Calculations on a freestanding (110)-oriented rutile TiO$_2$ (P42/mnm) film 4 cation layers thick (2×1 slab, coverage of 4 HF per 38 Å² on each face) with r2SCAN+rVV10 (remark: not checked against measurements) yield an eff. coordination no., cation layer 1 from the surface, avg. of both faces of 5.8 and an eff. coordination no., cation layer 2 from the surface, avg. of both faces of 5.9.